DFT results

[HSE06 on r²SCAN+rVV10 geometries] a free-standing (010) film of 6 cation layers cut from monoclinic (P21/c) HfO2, with 3 H2O taken up on each face per 26 Å² cell (remark: not checked against measurements; some molecules are loosely bound and turn easily; sensitive to the arrangement of H): absolute electrostatic potential energy difference between the vacuum regions on either side of the slab = 0.02 eV, ionization energy shift with respect to the bare film (referenced to the bulk band edge, average of both faces) = -2.56 eV
[CCSD(T)//ωB97X-D3(BJ)] gas-phase electron-impact dissociative ionization e + ReOCl2 → ReCl2⁺ + O + 2e (remark: not checked against measurements; some of this molecule's thresholds have a large triples correction): thermochemical threshold Eth(0 K) = 15.44 eV
[transition-state theory on r²SCAN+rVV10] clean Ru(0001) surface, reaction [C4H9S]* + HfCl4 → Cl* + [C4H9S]HfCl3 at a full inhibitor layer of butanethiol (bound by BuSH → C4H9S* + ½ H2; 5.7 per nm²), less one molecule per cell,, 1.57 nm² cell, gas at 10 Pa (remark: not checked against measurements; from a constrained structure, not a true saddle; the separated products may be too high; the top may be a constrained point on the way into the layer; with estimated vibrations): log10(r_net / s⁻¹) per site at 150 °C, competing reactions neglected = -10.6, log10(r_net / s⁻¹) per site at 250 °C, competing reactions neglected = -8.5, log10(r_net / s⁻¹) per site at 350 °C, competing reactions neglected = -7.1
[rev-vdW-DF2//r²SCAN+rVV10] OH on the 2×1 reconstructed Si(100) surface terminated by one Cl per dimer atom, coverage 0.85 per nm², intact (remark: not checked against measurements; at best metastable, as a reacted form is lower in r2SCAN+rVV10; a bond of the surface opens): E_slab+ads − E_slab − E_ads,free = -2.79 eV
[ωB97M-V//PBE0-D3(BJ)] gas-phase reaction Si3H8 + NH3 → SiH(SiH3)2(NH2) + H2: ΔH(298 K) of reaction = -22.1 kJ/mol, Gibbs free energy of reaction at 298 K and 1 bar = -16 kJ/mol, Gibbs free energy of reaction at 500 K and 1 bar = -12 kJ/mol, Gibbs free energy of reaction at 700 K and 1 bar = -10 kJ/mol
[r²SCAN on r²SCAN+rVV10 geometries] hydrogenated amorphous silicon nitride (a-SiN:H, 20 at.% H, Si44N62H26 supercell), reaction Si-H + H2 → Si-H + H2 of one molecule with one Si-H bond, lowest found in a search over such bonds (remark: barely checked against measurements; the glass is a bond-switching model; probably about 0.2 eV too low, to judge by coupled cluster on molecules): transition-state energy relative to the gas-phase molecule and pristine glass = 1.79 eV
[PBEsol] 5-atom Ag cluster on bare Ti-terminated TiN(111), lowest flat-lying form (remark: the slab's magnetism may be an artefact): shortest Ag-Ag internuclear distance in the cluster = 2.91 angstrom, shortest distance to a surface Ti atom = 2.72 angstrom, sum of the Bader charges of the cluster atoms = -2.75 e, total Hirshfeld spin moment of the cluster = 0.0 μB, E_adh, frozen free-cluster reference (positive = bound) = 10.49 eV
[PBE0-D3(BJ)/SMD//B3LYP-D4] the aqueous cleavage of the Si-C bond of Si(OH)2F-CH3 (a cluster model of a low-k organosilicate) by water, 3 further explicit waters, in pure water, direct path with no adduct (remark: this method missed its lab check): ΔGRC relative to isolated reactants (T = 25 °C) = 3.7 kJ/mol, Gibbs energy of the transition state relative to the separated reactants (Si-O forms, Si-C breaks and 3 H transfers, 25 °C) = 178.1 kJ/mol, relative Gibbs energy of the post-reaction complex (25 °C, separated reactants as zero) = -71.6 kJ/mol